Ge(001)-(2×1):Cl surface, apart from the reacting sites, reaction H* + H* → H2(g) (recombinative desorption) at the two atoms of one dimer (Ge-H and Sn-H), 2.56 nm² slab cell
functional: HSE06-D3(BJ)//r²SCAN+rVV10
remark: r2SCAN+rVV10 missed its lab check on barriers; the surface rearranged as it relaxed
activation barrier: 1.78 eV
reverse barrier (from the adsorbed products): 0.99 eV

decomposition of surface-bound Rh(CH₂CHCHCH₂) to surface-bound Rh(CH₂CHCCH₂) and hydrogen adatom on Rh(211)
functional: harmonic transition-state theory on r²SCAN+rVV10//rev-vdW-DF2
remark: the same calculation in rev-vdW-DF2 missed its lab check on barriers; the slab's lower magnetic state isn't used
log10 of the forward rate constant in s⁻¹ (200 °C): 5.6
log10 of the forward rate constant in s⁻¹ (300 °C): 6.8
log10 of the forward rate constant in s⁻¹ (400 °C): 7.7
log10 of the backward rate constant in s⁻¹ (300 °C, per site at unit coverages): 6.5

L12 TiRh₃, at the r2SCAN equilibrium geometry
functional: r²SCAN + spin-orbit coupling + Boltzmann transport with a constant mean free path
remark: the same calculation in r2SCAN missed its lab check
ordinary weak-field Hall coefficient at 295 K (negative if electron-like): 1.40 ×10⁻¹⁰ m³/C

amorphous Ta2O5 with 4.7 OH per nm², reaction O-H* + MoF6 → O-MoF5* + HF, 1.27 nm² cell
functional: rev-vdW-DF2//r²SCAN+rVV10
remark: r2SCAN+rVV10 missed its lab check on barriers; a lower path may exist; a proton moves first, over the path's highest saddle; one patch of a glass that a learned potential made; other bonds change too; the slab has a lower form
transition-state energy (relative to the separated reactants, after a proton's move): -1.28 eV

a shorted capacitor of polar (Pca21) HfO2 (001) between RuAl(110) electrodes, 8 cation planes thick, CsCl-type RuAl strained to fit the film, abrupt single-domain model, polarization counted from cubic fluorite
functional: LDA on r²SCAN+rVV10 geometries
remark: the same calculation in r2SCAN+rVV10 missed its lab check; includes any change in the interface's bonding
change in the electron barrier on polarization switching (pointing away from the electrode minus toward it): -0.42 eV

Yb-doped, O-deficient tetragonal HfO₂ (P42/nmc) with Yb on 12.5% of cation sites and compensating vacancies on 3.12% of O sites, relaxed lattice parameters and positions (zero stress), one Hf₂₈Yb₄O₆₂ SQS, no configurational averaging
functional: r²SCAN+rVV10
remark: the tetragonal cell is distorted, and is tetragonal only on average; the atoms moved further after the cell was relaxed, which leaves some stress; nearer to cubic than to tetragonal
density: 10.443 g/cm³

gas-phase reaction Ga(iPr-fmd) → Ga + iPr-fmd, iPr-fmd: N,N'-diisopropylformamidinato
functional: PBE0-D3(BJ)
remark: not checked against measurements
bond dissociation enthalpy at 298 K: 344.3 kJ/mol
reaction entropy at 298 K and 1 bar: 134 J/(mol K)

Al₃Y (P6₃/mmc), substitutional Al on the Y sublattice paired with a single Y vacancy
functional: r2SCAN
remark: this method missed its lab check on diffusion in compounds
effective formation energy (stoichiometric crystal at 300 °C): 3.19 eV

Si(001)-2×1:H with one C substituent at the partner site of the first atom's dimer, reaction H* + H* → H2(g) (recombinative desorption) at neighbouring atoms of two dimers in one row (Si-H and Si-H), 2.36 nm² slab cell
functional: transition-state theory on rev-vdW-DF2//r²SCAN+rVV10
remark: r2SCAN+rVV10 missed its lab check on barriers
log10 of the rate constant of crossing the barrier in s⁻¹ (400 °C): -1.5
log10 of the rate constant of crossing the barrier in s⁻¹ (600 °C): 2.1
log10 of the rate constant of crossing the barrier in s⁻¹ (800 °C): 4.4
log10 of the rate constant of crossing the barrier in s⁻¹ (1000 °C): 6.0

(-111)-oriented monoclinic HfO₂ after surface hydroxylation (2.3 × 10¹⁴ terminal and 2.3 × 10¹⁴ bridging OH groups/cm²), surface Hf atom (bonded to 6 O, and to O of the adsorbate; 1.9 Å below the adsorbate-free surface's top heavy atom; one of 2 alike) beside the adsorbed product of the step Mo(CO)6 → Mo(CO)5* + CO, at a coverage of 0.76/nm²
functional: r²SCAN on r²SCAN+rVV10 geometries
remark: the product may have lower forms
Bader charge of Hf (ground state): 2.65 e
Bader charge of Hf (with the core hole, counting its charge): 2.78 e
range of the initial-state Hf 4f7/2 shifts over the like atoms (highest less lowest): 0.08 eV

non-crystalline In-Ga oxide of metal composition In:Ga = 1:5, O atom (neighbours Ga at 1.83 Å (which has 4 O), Ga at 1.90 Å (5 O), Ga at 1.98 Å (6 O); 2.98 Å from the defect) at an O vacancy holding two H (charge +1; as H2; the missing O was bonded to 3 Ga; nearest metals Ga at 2.2 Å, Ga at 2.2 Å, Ga at 2.5 Å, In at 3.5 Å and Ga at 3.7 Å)
functional: r2SCAN
remark: a learned potential made the glass; it may ionize in a larger cell; this form is never the stable one in HSE06
net s spin on the atom (in its PAW sphere): 0.006 electrons
net p spin on the atom (in its PAW sphere): 0.028 electrons

quartz (SiO₂) (P3₂21), cadmium on the silicon site (Cd_Si), spin state with total moment 0 μB for defect charge 0 and 1 μB for defect charge -1
functional: HSE06
remark: it has rearranged away from the named sites
mass-weighted displacement ΔQ between the charge states (0/-1): 16.26 amu^½ Å
largest displacement of an atom between the charge states (0/-1): 1.73 Å

polar orthorhombic (Pca21) Hf₀.₅Zr₀.₅O₂ with Y on 6.25% of the cation sites and compensating vacancies on 1.56% of the O sites, (001) film biaxially strained by +3%, one Hf₁₅Zr₁₅Y₂O₆₃ SQS, P reversal in 32 f.u., lowest path found, path unconstrained
functional: LDA
remark: not checked against measurements; the path passes a structure below both polar states; its saddle is one of uniform reversal
switching barrier: 19.6 meV per formula unit

free pair of neutral magnesium and phosphorus atoms, lowest-energy spin-unrestricted solution found
functional: scalar-relativistic r²SCAN
net number of unpaired spins (1.1 Å apart): 1
net number of unpaired spins (1.2 Å apart): 1
net number of unpaired spins (1.3 Å apart): 1
net number of unpaired spins (1.4 Å apart): 1
net number of unpaired spins (1.5 Å apart): 1
net number of unpaired spins (1.6 Å apart): 1

Pt (Fm-3m), B trapped at a vacancy
functional: RPBE on rescaled r²SCAN geometries
remark: not checked against measurements; run without spin, though r2SCAN would give the crystal moments
log10 of the vacancies per host atom needed to trap half of the B (100 °C): -2.7
log10 of the vacancies per host atom needed to trap half of the B (400 °C): -1.9
log10 of the vacancies per host atom needed to trap half of the B (800 °C): -1.5

third intermediate in the aqueous cleavage of the Si-N bond of SiF3-NHSiH3 (a cluster model of silicon nitride) by water (helped by F⁻), 3 further explicit waters, etchant at 1 mol/L, associative path; at this point: adduct
functional: ωB97M-V/SMD//B3LYP-D4
Si-N Wiberg bond order (bond to the leaving group): 0.41
intrinsic atomic orbital charge on the central Si: 1.96 e
intrinsic atomic orbital charge on the leaving N: -0.94 e
Si-O Wiberg bond order (new bond): 0.57